Simulation summary

Cs2Al2O(AsO4)2 (P-1), conduction electrons by HSE06 + spin-orbit coupling → Seebeck coefficient at 900 K (doping 1e+18 per cm³) -539 μV/K, Seebeck coefficient at 900 K (doping 1e+19 per cm³) -342 μV/K, Seebeck coefficient at 900 K (doping 1e+20 per cm³) -159 μV/K
irarsite (IrAsS) (P213), electrons by r2SCAN + spin-orbit coupling → Seebeck coefficient at 900 K (doping 1e+18 per cm³) -710 μV/K, Seebeck coefficient at 900 K (doping 1e+19 per cm³) -514 μV/K, Seebeck coefficient at 900 K (doping 1e+20 per cm³) -331 μV/K, Seebeck coefficient at 900 K (doping 1e+21 per cm³) -206 μV/K
β-tin(II) selenide, conduction electrons by HSE06 + spin-orbit coupling → Seebeck coefficient at 900 K (doping 1e+18 per cm³) -75 μV/K, Seebeck coefficient at 900 K (doping 1e+19 per cm³) -309 μV/K, Seebeck coefficient at 900 K (doping 1e+20 per cm³) -174 μV/K
LiCaSb (Pnma), conduction electrons by r2SCAN + spin-orbit coupling (remark: The undoped crystal's own electrons and holes change the coefficient by 10 μV/K or more up to 10¹⁸ per cm³ at 900 K, and the second set's often at heavier doping and lower temperature too. Those values hang on the gap, and on giving electrons and holes the same relaxation time. r2SCAN usually makes a gap too narrow. HSE06 gives these bands a gap of 1.06 eV) → Seebeck coefficient at 900 K (doping 1e+18 per cm³) -520 μV/K, Seebeck coefficient at 900 K (doping 1e+19 per cm³) -488 μV/K, Seebeck coefficient at 900 K (doping 1e+20 per cm³) -295 μV/K, Seebeck coefficient at 900 K (doping 1e+21 per cm³) -122 μV/K